Calculated properties

Q: What does r²SCAN give for Fe₂SiO₆ (P312) (element: Fe)?
A: The range of the isomer shifts of ⁵⁷Fe's sites is 0.80 mm/s and the quadrupole splitting of ⁵⁷Fe is 0.35 mm/s.

Q: What does r²SCAN give for MnFe₂SiN₄ (Pmn2₁) (element: Fe)?
A: The range of the isomer shifts of ⁵⁷Fe's sites is 0.00 mm/s and the quadrupole splitting of ⁵⁷Fe is 0.56 mm/s.

Q: What does r2SCAN+rVV10 give for ferric oxyhydroxide (Cmc2₁) (element: Fe)?
A: The range of the isomer shifts of ⁵⁷Fe's sites is 0.06 mm/s and the quadrupole splitting of ⁵⁷Fe is 0.54 mm/s.

Q: What does r²SCAN give for Cd₃Fe(SO₄)₄ (Pm) (element: Fe)?
A: The range of the isomer shifts of ⁵⁷Fe's sites is 0.00 mm/s and the quadrupole splitting of ⁵⁷Fe is 3.21 mm/s.

Task: estimate the r²SCAN result for copper iron chloride (CuFeCl₆) (P2/m) (element: Fe).
Answer: range of the isomer shifts of ⁵⁷Fe's sites 0.00 mm/s and quadrupole splitting of ⁵⁷Fe 0.04 mm/s

Q: What does r²SCAN give for iron titanium oxide (Fe₂TiO₆) (P312) (element: Fe)?
A: The range of the isomer shifts of ⁵⁷Fe's sites is 0.72 mm/s and the quadrupole splitting of ⁵⁷Fe is 0.24 mm/s.